First-principles data

Rh(MeCp)(chd) adsorbed on Rh(211) precovered with 1.7 (MeCp) per nm², 1.78 nm² cell, chd: 1,3-cyclohexadiene | r2SCAN+rVV10//rev-vdW-DF2 (remark: the same calculation in rev-vdW-DF2 missed its lab check on clean surfaces; an adsorbed state may be short-lived; the layer has a lower arrangement that the search missed; the slab's lower magnetic state isn't used) | adsorption energy E_ads (negative = bound) -3.05 eV
monoclinic hafnium oxide (space group P2₁/c, No. 14), defect pair of a vacant O site and a Sr substitutional on Hf (Va_O–Sr_Hf), charge +1, spin 1/2, on the O site with 3 Hf at a mean 2.08 Å, about C1 symmetry, nucleus: Hf with 7 O at 2.06 to 2.24 Å, 3.54 Å from the atom with the most spin | HSE (remark: this charge is never the stable one; the isotropic part lacks core polarization) | isotropic hyperfine coupling constant of ¹⁷⁷Hf -6.33 MHz | ¹⁷⁷Hf anisotropic hyperfine parameter b (A∥ = a + 2b) -0.17 MHz
β-Si3N4 (space group P63/m), Sc on Si's site, charge 0, spin 1/2, about Cs symmetry, nucleus: Si with 4 N at 1.71 to 1.74 Å, 1.74 Å from the atom with the most spin, the higher in isotropic coupling's size of 2 such | DD-PBE0 on HSE06 geometries (remark: the isotropic part lacks core polarization) | ²⁹Si isotropic hf coupling (Axx + Ayy + Azz)/3 25.7 MHz | b(²⁹Si) (A∥ = a + 2b) -0.23 MHz
a-Si₂N₂O slab carrying 1.7 NH₂, 3.4 OH and 3.4 NH per nm² of surface, etch step (*N)(*O)2Si(OH) + H2O(g) → (*O)2Si(OH)2 + *NH (H2O breaking the Si-N back bond, with a neighbouring group of the surface as the proton's relay), four-coordinate Si site, Si-O = 1.62/1.63/1.63 Å and Si-N = 1.71 Å in the initial state, 1.71 Å bond dissociates, 1.18 nm² periodic cell | RPBE//r2SCAN+rVV10 (remark: not checked against measurements; one patch of a glass that a learned potential made; one site of one small amorphous model; the surface is metastable, as it has a lower form) | adsorption energy ΔE_ads of the unreacted species (more negative = more strongly bound) -0.43 eV